First-principles data

CoMn (Pm-3m) was studied in MS-B86bl, where its density of states within about 0.2 eV of the Fermi level equals 0.737 states/eV per atom, its mean Fermi velocity equals 3.720 10⁵ m/s, its spin polarisation near the Fermi level equals 81.92 % and its largest spin moment on one atom equals 2.989 μB.
Within DFT-r2SCAN, GaScIn₂N₄ (I4/mmm, No. 139) (external pressure of 8 GPa) is found to have a lowest optical phonon at the zone centre (negative if imaginary) of -106.3 cm⁻¹.
Within rVV10, MgHg₂Cl₆ (C2/m, No. 12) (remark: without LO-TO splitting) is found to have a highest zone-center phonon frequency of 272 cm-1.
CoPt₂Ni (P1̄, No. 2) was studied in MACE-MPA-0 (machine-learned potential), where its volume equals 13.7 Å³/atom.
CsRbCd₂As₂ (P4mm, No. 99) was studied in DFT-r2SCAN, where its lowest optical phonon at the zone centre (negative if imaginary) equals 55.40 cm⁻¹, its mean lattice thermal conductivity at 300 K equals 1.530 W/(m K), its lattice thermal conductivity across the c axis at 300 K equals 2.009 W/(m K) and its mean lattice thermal conductivity at 300 K with a single isotope of each element equals 1.534 W/(m K).
LaSb2O4Cl (P4/mmm) was studied in DFT-PBEsol, where its volume equals 16.2 Å³/atom.
MnAl (P4/mmm, No. 123) (external pressure of 5 GPa) was studied in DFT-HSE06, where its calculated band gap equals 0.00 eV.
In₃Al₂AsSb₄ (R3m, No. 160) (biaxially strained by -0.5% in the (0001) plane) was studied in DFT-r2SCAN, where its lowest optical phonon at the zone centre (negative if imaginary) equals 28.93 cm⁻¹.
Tl₂BaSn₂Te₄ (C2/m, No. 12) (-1.5% strain applied along the [010] axis) was studied in DFT-PBEsol (remark: doubtful), where its mean electronic relative permittivity equals 17.91 and its long-wavelength refractive index (mean over directions) equals 4.232.
SrAgBi (I4₁md, No. 109) was studied in DFT-r2SCAN (remark: without LO-TO splitting), where its highest zone-center phonon frequency equals 146 cm-1.
Within r²SCAN+SOC, Mo₂AlC MAX phase is found to have a density of states within about 0.2 eV of the Fermi level of 0.461 states/eV per atom.
Within MACE-MPA-0 (machine-learned potential), Li3POSe3 (Cm) is found to have a bulk modulus of 31 GPa.
RbBeP (P6̄m2, No. 187) was studied in DD-RSH-CAM, where its calculated smallest direct gap equals 1.972 eV.
GeSi5 (P3m1) (-2.25% biaxial strain in the (0001) plane, other dimensions held) was studied in Tersoff (force field), where its energy relative to the unstrained cell equals 15.87 meV/atom and its mean in-plane stress, positive in tension equals -5.786 GPa.
Within DFT-PBEsol, Mg₅Zn₂O₇ (I4/mmm, No. 139) is found to have an elastic constant C13 of 110.1 GPa, an elastic constant C33 of 288.1 GPa, an elastic constant C44 of 124.6 GPa, a Poisson's ratio (Hill average) of 0.235, a longitudinal speed of sound in a polycrystal of 8.276 km/s and a transverse speed of sound in a polycrystal of 4.872 km/s.
Within DFT-r2SCAN, Y4RuCo (I422) (on the lattice of Sc4RuCo) is found to have a mean distance to the nearest neighbour of 2.739 Å and a mean distance from the Y site to its 4 nearest neighbours of 2.739 Å.